We ran ωB97M-V/SMD//B3LYP-D4 on the aqueous cleavage of the Si-C bond of Si(OH)2-CH2 in the ring Si(OH)2CH2(SiH2CH2) (a cluster model of SiC or SiCO) by HF2⁻ (associative attack at 1 molar etchant, with 3 more water molecules included explicitly) (remark: this method missed its lab check) and found that its gas-phase electronic energy term in the Gibbs free energy barrier ΔG‡ at 25 °C is -78.5 kJ/mol, its implicit solvation contribution to the free energy barrier at 25 °C is 84.0 kJ/mol, its ZPE contribution to ΔG‡ at 25 °C is 13.7 kJ/mol, its thermal enthalpy correction to ΔG‡ (excluding ZPE) at 25 °C is -2.3 kJ/mol and its −TΔS contribution to ΔG‡ at 25 °C is 59.0 kJ/mol.

When Si-N bond scission by aqueous H$_{3}$PO$_{4}$ in Si(NH$_{2}$)$_{3}$-NH$_{2}$ (a model cluster for Si3N4) (associative attack at 1 molar etchant, with 4 more water molecules included explicitly) is calculated with ωB97M-V/SMD//B3LYP-D4 (remark: this method missed its lab check; ωB97M-V's Si-N barriers are far below those from measured etch rates), the gas-phase electronic energy term in the Gibbs free energy barrier ΔG‡ at 25 °C is 52.5 kJ/mol, the implicit solvation contribution to the free energy barrier at 25 °C is 9.9 kJ/mol, the ZPE contribution to ΔG‡ at 25 °C is -10.1 kJ/mol, the thermal enthalpy correction to ΔG‡ (excluding ZPE) at 25 °C is 2.3 kJ/mol and the −TΔS contribution to ΔG‡ at 25 °C is -4.9 kJ/mol.

When the aqueous cleavage of the Si-Si bond of Si(OH)3-Si(SiH3)(GeH3)2 (a cluster model of SiGe) by OH⁻ (3 further explicit waters, etchant at 1 mol/L, associative path) is calculated with ωB97M-V/SMD//B3LYP-D4 (remark: this method missed its lab check), the gas-phase electronic energy term in the Gibbs free energy barrier ΔG‡ at 25 °C is 61.5 kJ/mol, the implicit solvation contribution to the free energy barrier at 25 °C is -6.5 kJ/mol, the ZPE contribution to ΔG‡ at 25 °C is -3.1 kJ/mol, the thermal enthalpy correction to ΔG‡ (excluding ZPE) at 25 °C is -1.3 kJ/mol and the −TΔS contribution to ΔG‡ at 25 °C is 2.4 kJ/mol.

We ran ωB97M-V/SMD//B3LYP-D4 on the aqueous reaction MoO$_{2}$(OH)-NHMoO$_{2}$OH + F⁻ (Mo–N cleavage, cluster model of an oxidized Mo nitride surface) (3 additional explicit waters, etchant concentration 1 mol/L, via initial coordination of the entering group to the metal) (remark: this method missed its lab check; the metal has fewer neighbors than in many solids, so may react far more easily than its film; the metal may hold too few waters; ωB97M-V's barriers on metals are below measured ones; forms with a further bridge, which can be much lower, were left out) and found that its gas-phase electronic energy term in the Gibbs free energy barrier ΔG‡ at 25 °C is 22.3 kJ/mol, its implicit solvation contribution to the free energy barrier at 25 °C is 10.1 kJ/mol, its ZPE contribution to ΔG‡ at 25 °C is -5.7 kJ/mol, its thermal enthalpy correction to ΔG‡ (excluding ZPE) at 25 °C is -1.8 kJ/mol and its −TΔS contribution to ΔG‡ at 25 °C is 2.1 kJ/mol.

We ran ωB97M-V/SMD//B3LYP-D4 on the aqueous cleavage of the Si-O bond of SiF-O at a corner of the cube Si8O12, whose other corners bear H (a cluster model of SiO2) by OH⁻ (3 further explicit waters, etchant at 1 mol/L, associative path) (remark: this method missed its lab check) and found that its gas-phase electronic energy term in the Gibbs free energy barrier ΔG‡ at 25 °C is -65.3 kJ/mol, its implicit solvation contribution to the free energy barrier at 25 °C is 52.2 kJ/mol, its ZPE contribution to ΔG‡ at 25 °C is 7.7 kJ/mol, its thermal enthalpy correction to ΔG‡ (excluding ZPE) at 25 °C is -2.0 kJ/mol and its −TΔS contribution to ΔG‡ at 25 °C is 61.6 kJ/mol.